DFT results

MnO9Ra3Ta2 (P-3m1) by r2SCAN+U shifted to the HSE06 gap -> n⊥c (λ = 589 nm) 2.13, refractive index at 589 nm for light polarized along c 2.11
hexagonal plutonium trihydride (P63/mmc) by DFT (r2SCAN) -> density-of-states mass of conduction electrons 0.64 m_0, effective density of states in the conduction band at 300 K 1.3e+19 cm⁻³, energy separation to the next conduction band of the same spin 0.44 eV, hole eff. mass 1.4 m_0, valence-band density-of-states effective mass 2.0 m_0, hole effective density of states (Nv) at 300 K 7.2e+19 cm⁻³